SiPN$_{3}$ (Cc), B replacing Si by the study of a defect (r²SCAN, against HSE06's band edges, with one trapped carrier's self-interaction removed) => defect formation energy for a midgap Fermi level, minimized over the allowed atomic chemical potentials 0.90 eV
YSGG (Y$_{3}$Sc$_{2}$Ga$_{3}$O$_{12}$) (Ibca) by DFT-r2SCAN => modulus of rigidity 77 GPa, Young's modulus of elasticity 200 GPa [experiment: Y3Sc2Ga3O12 (garnet, Ia-3d): Young's modulus 218 GPa (single crystal, Nd,Cr-doped laser crystal)]
Pt$_{4}$IrRh$_{2}$Ni$_{2}$Co (P4mm) by DFT-PBEsol => computed E$_{g}$ 0.00 eV
hexagonal ScCsF4 (P-62m) by DFT-r2SCAN => density 3.68 g/cc, formation energy ΔE$_{cp}$ relative to the most competing phases 14 meV per atom, cohesive energy (E$_{coh}$) 5.26 eV per atom
Ni3CdN (Pm-3m) by DFT-r2SCAN => density 9.03 g/cc, formation energy ΔE$_{cp}$ relative to the most competing phases -88 meV per atom, cohesive energy (E$_{coh}$) 4.06 eV per atom, DOS(E$_{F}$) 0.50 per eV per atom
SnSeS (P3m1) by DFT-r2SCAN => ΔE$_{f}$ -0.45 eV per atom
tetragonal barium carbide (I4/mmm) by DFT-r2SCAN => net spin moment 0.00 μB/atom
RuScB$_{2}$ (Pnma), (101)-oriented surface by DFT-r2SCAN => γ$_{surf}$ 2.22 J m⁻²
monoclinic BaBiO3 (C2/m), (100) surface by r²SCAN+rVV10 => γ$_{surf}$ 0.68 J m⁻²
Lu$_{2}$SrS$_{4}$ (Pnma) by r²SCAN+rVV10 => net spin moment 0.00 μB/atom
PaSnGe (Cmcm) by DFT-PBEsol => ΔE$_{f}$ -0.39 eV per atom
thallium gallium diselenide (TlGaSe$_{2}$) (I4/mcm), temperature: 300 by PET-OMAD, anharmonic (SCPH), on a structure that the potential relaxed and DFT didn't => MLIP-based SCPH lowest static phonon frequency of the superlattice at room temperature 15 cm-1, static frequency of the softest cell-doubling mode at room temperature (SCPH, machine-learned potential) 15 cm-1, anharmonicity measure σ including zero-point motion at room temperature from SCPH with a machine-learned potential 0.27, vibrational contribution to the free energy at room temperature by SCPH with a machine-learned force field (MLFF) -63.5 meV per atom, lowest temperature of dynamical stability from SCPH with an MLIP 0.0 K, lattice anharmonicity σ at room temperature (SCPH with a machine-learned force field, zero-point effects omitted) 0.27
Th$_{3}$BiN$_{3}$ (C2/m) by DFT-r2SCAN => ΔE$_{f}$ -1.75 eV per atom
Be$_{12}$Zn$_{4}$Se$_{15}$ (I$\bar{4}$3m) by r²SCAN+rVV10 => incompressibility 74 GPa
ZrCu$_{2}$Se$_{3}$ (C2/m), (20$\bar{1}$)-oriented surface by DFT-r2SCAN (remark: on (20−1), nearest to Se and Zr) => kinetic barrier to dissociative adsorption of H$_{2}$ gas with the r2SCAN meta-GGA 1.55 eV
NdNa$_{2}$HSiO$_{4}$ (I4/mcm) by DFT-r2SCAN (remark: 4f moments left out) => net spin moment 0.00 μB/atom
zirconium diarsenide (ZrAs$_{2}$) (Pnma), (101)-oriented surface by DFT-r2SCAN => work function 4.05 eV
Ac3SnC (Pm-3m), (110) surface by r²SCAN+rVV10 => γ$_{surf}$ 0.79 J m⁻²
PdBi3 (C2/c), (100) surface, sites: 1 by RPA, on RPBE's structures (remark: relaxed again into space group Ibca) => O adsorption energy (RPA) 1.49 eV, E$_{ads}$^RPA(OH) 0.72 eV, RPA relative adsorption energy E$_{ad}$(O) − E$_{ad}$(OH) 0.77 eV
GaHf$_{4}$C$_{3}$ (R$\bar{3}$m) by r²SCAN, with faces that a learned potential relaxed and DFT didn't => E$_{f}$ (5 nm NP, from slabs relaxed by MLIP, not DFT) -0.715 eV per atom
LiCaLaWO6 (P-1) by DFT-r2SCAN => density 6.35 g/cc, formation energy ΔE$_{cp}$ relative to the most competing phases 16 meV per atom, cohesive energy (E$_{coh}$) 6.26 eV per atom
Li$_{16}$Ni$_{4}$CrO$_{32}$P$_{7}$ (P1) by r²SCAN+U (remark: the magnetic order is undecided) => net spin moment 0.05 μB/atom
Zr2ON2 (P1), no spin by DFT-r2SCAN => density 5.76 g/cc, cohesive energy (E$_{coh}$) 7.17 eV per atom
strontium scandate (SrSc$_{2}$O$_{4}$) (Fd$\bar{3}$m) by DFT-r2SCAN => incompressibility 138 GPa
tristrontium silicate (Sr$_{3}$SiO$_{5}$) (P4/ncc) by r²SCAN+U ΔSCF, scaled to measurement => estimated lowest 4f→5d absorption energy of Ce³⁺ 2.95 eV
potassium trichlorostannate (KSnCl$_{3}$) (Pnma), (010)-oriented surface by r²SCAN+rVV10 => γ$_{surf}$ 0.13 J m⁻²
GeWO4 (C2/m) by r²SCAN+rVV10 => volume per atom 10.1 Å3/atom
Mn$_{5}$V$_{3}$Si$_{16}$ (Fmmm) by DFT-r2SCAN => ΔE$_{f}$ -0.29 eV per atom
TaRhNiTe$_{2}$ (Pnma) by DFT-r2SCAN => net spin moment 0.00 μB/atom
Ni$_{4}$SmLa$_{3}$ (Pm), (100)-oriented surface, non-spin-polarized by DFT-r2SCAN => γ$_{surf}$ 0.95 J m⁻²
Hf$_{2}$MgLi$_{2}$N$_{4}$ (P6$_{3}$/mmc) by DFT-HSE06 => computed E$_{g}$ 2.50 eV
HfScTlSe$_{4}$ (Pnma) by DFT-r2SCAN => ΔE$_{f}$ -1.48 eV per atom